Computed values

| compound | space group | system | theory | remark | energy of formation [eV] |
|---|---|---|---|---|---|
| AuCuAl4 | Cccm | neutral Au monovacancy, vs. pure elements, 36 atoms/cell | GGA-PBEsol | - | 1.57 |
| CdNi3O4 | Pm-3m | neutral antisite Ni on the Cd sublattice, vs. pure elements, 32 atoms/cell | GGA-PBEsol | - | -1.25 |
| SnSi7 | R3m | neutral interstitial H atom, 32-atom cell, Sn-rich growth conditions | GGA-PBEsol | - | 1.11 |
| alpha-trisilicon tetranitride | - | neutral Si interstitial, 28-atom cell, Si-rich growth conditions | LAK | doubtful: it includes the strain energy of another functional's geometry | 6.92 |
| paramelaconite (Cu4O3) | - | neutral O monovacancy (site 1 of 2), 28-atom cell, Cu-rich growth conditions | GGA-PBE | - | 0.81 |
| hafnium pentatelluride | Cmcm | neutral Hf monovacancy, 36-atom cell, Te-rich growth conditions | rev-vdW-DF2 | doubtful: it includes the strain energy of another functional's geometry | 1.58 |
| SnSiC2 | P3m1 | neutral C monovacancy (site 1 of 6), vs. pure elements, 36 atoms/cell | GGA-PBE | doubtful: it includes the strain energy of another functional's geometry | 0.94 |
| B3N2P | Cm | neutral N monovacancy (site 3 of 4), vs. pure elements, 36 atoms/cell | WC | doubtful: it includes the strain energy of another functional's geometry | 3.36 |